Calculated properties

crystal  symmetry  functional  remark  CoNi$_2$Si$_6$–PdNi$_2$Si$_6$ mixing energy (I4/mmm endmembers as reference) [meV/atom]
CoPdNi4Si12  Cmmm  LDA  doubtful: it includes the strain energy of another functional's geometry  6.989